Calculated properties

HZO (Pc), pair made of a Mg substitutional on Hf and a W substitutional on Hf, polar orthorhombic phase, Hf and Zr in alternate (001) planes, charge -1, spin 1/2, about C1 symmetry, nucleus: W with 7 O at 1.92 to 2.27 Å, part of the defect and with the most spin | DD-PBE0 on HSE06 geometries (remark: transition-metal guests' couplings missed their lab check; much of the isotropic part may be the PAW potential's error; the PAW potential made test molecules' isotropic parts too large; the orbital term is left out, and may be large; the isotropic part lacks core polarization) | isotropic component of the ¹⁸³W hyperfine interaction: -195 MHz